Simulation summary

According to PBEsol+DMFT, ZrCo5Al2 (space group R-3m) has a largest lasting magnetic moment of any d shell in the paramagnetic regime of 1.723 Bohr magnetons, an instantaneous d-shell moment (maximum over sites) of 1.925 Bohr magnetons and a m*/m_band of 1.935.